crystal & space group & case & method & remark & H2O dissociation final-state energy E_FS (adjacent fragments, ML potential energies and geometries) [eV] \\
\hline
Li2IrO3 & P21/m & (001) surface & PET-MAD, on structures that it relaxed and DFT didn't & on (001), O next to Li, H to O & -0.83 \\